Simulation summary

formula; symmetry; case; functional; remark; result; experiment
tetragonal Ir₃FeZr₄; I4/mmm, tetragonal; -; PBEsol; -; "density of states within about 0.2 eV of the Fermi level 0.738 states/eV per atom; spin polarisation near the Fermi level 18.80 %; shear modulus (Hill average) 42.18 GPa; Young's modulus (Hill average) 117.8 GPa; elastic constant C11 261.9 GPa; elastic constant C12 143.3 GPa"; -
rhombohedral Al₄RuRh₂; R3m, rhombohedral; -; HSE06; doubtful: the average over energy may be far from the value at the Fermi level itself, and can even change the other way; density of states within about 0.2 eV of the Fermi level 0.460 states/eV per atom; -
rhombohedral Al₅Nb; R32, rhombohedral; -; HSEsol; -; "density of states within about 0.2 eV of the Fermi level 0.178 states/eV per atom; shear modulus (Hill average) 92.89 GPa; Young's modulus (Hill average) 220.1 GPa; elastic constant C11 209.3 GPa; elastic constant C12 50.76 GPa; elastic constant C13 61.76 GPa"; -
orthorhombic PdIr₃Mn; Imm2, orthorhombic; -; r2SCAN; not the ground state; "density of states within about 0.2 eV of the Fermi level 0.887 states/eV per atom; spin polarisation near the Fermi level 14.81 %; largest spin moment on one atom 3.296 μB"; -
Sc2SbO2; I4/mmm; -; optB88-vdW; -; density of states within about 0.2 eV of the Fermi level 0.124 states/eV per atom; -
tetragonal PbGe₃; P4̄m2, tetragonal; -0.5% biaxial strain in the (110) plane; WC; -; density of states within about 0.2 eV of the Fermi level 0.115 states/eV per atom; -
CGeSi3; C2/m; -; r2SCAN; -; density of states within about 0.2 eV of the Fermi level 0.076 states/eV per atom; -
BiTe; Fm-3m; -0.75% biaxial strain in the (001) plane; PBEsol; -; "density of states within about 0.2 eV of the Fermi level 0.747 states/eV per atom; mean Fermi velocity 12.31 10⁵ m/s; energy relative to the unstrained cell 1.928 meV/atom; mean in-plane stress, positive in tension -1.146 GPa"; -
D022 TaPd3; I4/mmm; at 10 GPa; r2SCAN-L; -; "density of states within about 0.2 eV of the Fermi level 0.352 states/eV per atom; mean Fermi velocity 5.393 10⁵ m/s"; -
rhombohedral Ga₂Mn₅C₃; R3̄m, rhombohedral; on the lattice of Ti5Ga2C3; PBEsol; -; "density of states within about 0.2 eV of the Fermi level 0.626 states/eV per atom; spin polarisation near the Fermi level -31.78 %; largest spin moment on one atom 2.465 μB"; -
hexagonal ReVSe₂Te₂; P6̄m2, hexagonal; -; rev-vdW-DF2; -; "density of states within about 0.2 eV of the Fermi level 0.610 states/eV per atom; spin polarisation near the Fermi level -23.96 %; largest spin moment on one atom 0.773 μB"; -
rhombohedral BiInS₂; R3̄m, rhombohedral; +0.8% biaxial strain in the (0001) plane; optPBE-vdW; -; "density of states within about 0.2 eV of the Fermi level 0.155 states/eV per atom; mean Fermi velocity 10.38 10⁵ m/s; energy relative to the unstrained cell 0.970 meV/atom; mean in-plane stress, positive in tension 0.807 GPa"; -
SrIr2B2; Fddd; -; PBEsol; -; density of states within about 0.2 eV of the Fermi level 0.174 states/eV per atom; -
trigonal W₂TaS₂Se₄; P3m1, trigonal; at 4 GPa; r2SCAN+D3(BJ); -; density of states within about 0.2 eV of the Fermi level 0.285 states/eV per atom; -
rhombohedral In₂ZnLi; R3̄m, rhombohedral; -; v2-sregTM; -; density of states within about 0.2 eV of the Fermi level 0.382 states/eV per atom; -
tetragonal ZnPt₂Fe; P4/mmm, tetragonal; +2.4% biaxial strain in the (001) plane, other dimensions held; r2SCAN; -; "density of states within about 0.2 eV of the Fermi level 0.445 states/eV per atom; mean Fermi velocity 5.615 10⁵ m/s; spin polarisation near the Fermi level -55.60 %; largest spin moment on one atom 3.344 μB; energy relative to the unstrained cell 20.96 meV/atom; mean in-plane stress, positive in tension 9.443 GPa"; -
rhombohedral Cu₅Ir; R32, rhombohedral; -1.5% biaxial strain in the (10-10) plane; r2SCAN; -; "density of states within about 0.2 eV of the Fermi level 0.431 states/eV per atom; energy relative to the unstrained cell 4.344 meV/atom; mean in-plane stress, positive in tension -3.743 GPa"; -
rock-salt HgSe; -; -; PBEsol+D3(BJ); -; "density of states within about 0.2 eV of the Fermi level 0.493 states/eV per atom; mean Fermi velocity 7.343 10⁵ m/s"; -
orthorhombic IrCoNb₂; Pmn2₁, orthorhombic; -; MS-B86bl; -; density of states within about 0.2 eV of the Fermi level 0.561 states/eV per atom; -
trigonal V₅Nb; P3̄m1, trigonal; -2% uniaxial strain along [0001]; PBEsol; -; "density of states within about 0.2 eV of the Fermi level 1.567 states/eV per atom; energy relative to the unstrained cell 1.233 meV/atom; uniaxial stress, positive in tension -1.531 GPa"; -
W3Co2Al3; P-62m; -; HSE06; -; density of states within about 0.2 eV of the Fermi level 0.393 states/eV per atom; -
VPt3; Pm-3m; +3% biaxial strain in the (001) plane, other dimensions held; LDA (VWN); -; "density of states within about 0.2 eV of the Fermi level 1.183 states/eV per atom; spin polarisation near the Fermi level 75.09 %; largest spin moment on one atom 1.364 μB"; unstrained VPt3 (phase not stated): ordered moment 1 μB (for V, 1.7 K, atomically ordered)
trigonal Ni₂Mo₃Nb₄; P3̄m1, trigonal; -0.75% uniaxial strain along [1-100]; PBEsol; -; "density of states within about 0.2 eV of the Fermi level 1.095 states/eV per atom; energy relative to the unstrained cell 0.408 meV/atom; uniaxial stress, positive in tension -1.264 GPa"; -
tetragonal Mn₄WTi₅; P4/mmm, tetragonal; at 16 GPa; optB88-vdW; -; density of states within about 0.2 eV of the Fermi level 1.010 states/eV per atom; -
tetragonal GaMnGe; P4/nmm, tetragonal; +2.4% biaxial strain in the (001) plane; WC; -; "density of states within about 0.2 eV of the Fermi level 0.716 states/eV per atom; spin polarisation near the Fermi level -60.42 %; largest spin moment on one atom 1.668 μB; magnetocrystalline anisotropy (positive for an easy axis) 0.080 meV/atom; magnetocrystalline anisotropy per volume (positive for an easy axis) 0.847 MJ/m³; orbital moment of the most magnetic element 0.033 μB"; unstrained GaMnGe (Cu2Sb type, P4/nmm): ordered moment 1.66 μB (for Mn, M(I) site)
orthorhombic CuLi₂Sr; Cmcm, orthorhombic; -; SOGGA; doubtful; density of states within about 0.2 eV of the Fermi level 0.464 states/eV per atom; -
Ag; -; -0.75% biaxial strain in the (110) plane; r2SCAN+D3(BJ); -; "density of states within about 0.2 eV of the Fermi level 0.256 states/eV per atom; mean Fermi velocity 14.75 10⁵ m/s"; -
orthorhombic Al₂Bi₃Lu₃N; Fmm2, orthorhombic; on the lattice of Lu3Sc3Al2N; r2SCAN; -; density of states within about 0.2 eV of the Fermi level 0.407 states/eV per atom; -
monoclinic BiHg₂BaSb; P2₁/m, monoclinic; -; PBEsol; -; density of states within about 0.2 eV of the Fermi level 0.372 states/eV per atom; -
tetragonal V₅S₄; I4/m, tetragonal; +1% uniaxial strain along [001]; vdW-DF2; -; density of states within about 0.2 eV of the Fermi level 0.682 states/eV per atom; -
tetragonal Ga₂Au₄FeMn; P4/mmm, tetragonal; -; LDA; -; "density of states within about 0.2 eV of the Fermi level 0.719 states/eV per atom; spin polarisation near the Fermi level -58.59 %; elastic constant C11 214.6 GPa; elastic constant C12 100.8 GPa; elastic constant C13 156.6 GPa; elastic constant C33 159.5 GPa"; -
Nb2CuCS2; P3m1; -; OFR2; -; density of states within about 0.2 eV of the Fermi level 0.281 states/eV per atom; -